Simulation summary

1. BrHILu (space group P$\bar{3}$m1), P-3m1 order with 15% unlike pairs: r2SCAN+D3(BJ) relative energy vs. the P$\bar{3}$m1 ordering with 10% heteroatomic pairs 0.657 meV/atom
2. AsCNbZr (space group P3m1): DFT (r2SCAN) (remark: doubtful) relative energy vs. the P$\bar{3}$m1 ordering with 10% heteroatomic pairs 10.44 meV/atom